Computed values

Within r2SCAN, Mn3N [Pmma] is found to have a V/N of 12.2 Å³ per atom.
Within r2SCAN+rVV10, MgBe3Se4 [Amm2] is found to have a V/N of 19.2 Å³ per atom.